First-principles data

r2SCAN+rVV10 run on β-Si3N4(0001) with 6.0 NH2 and 6.0 NH per nm², gain peak (mostly the antisymmetric N-H stretch of hydrogen-bonded NH2 bonded to Si) in the infrared difference spectrum (after less before, reacting groups only, field normal to the surface, 20 cm-1 line width) of the step N-H* + Ru(EtCp)(dmpd) → N-Ru(EtCp)* + Hdmpd (dmpd = 2,4-dimethylpentadienyl), 1.5 nm² cell (remark: not checked against measurements; the product may have lower forms) finished: IR intensity gain per cell, expressed as a single line of equal peak height = 16 km/mol
r2SCAN+rVV10 run on α-cristobalite SiO2(101) with 4.9 single silanols per nm², gain peak (mostly the O-H stretch of OH bonded to Si; the lower in wavenumber of 2 such) in the infrared difference spectrum (after less before, reacting groups only, field normal to the surface, 20 cm-1 line width) of the step Zn-O-H* + HfCl4 → Zn-O-HfCl3* + HCl (earlier: ZnMe2 binds at O-H and loses Me as CH4, then H2O replaces the grafted group's Me with OH, releasing CH4), 1.6 nm² cell (remark: not checked against measurements; the product may have lower forms) finished: IR intensity gain per cell, expressed as a single line of equal peak height = 60 km/mol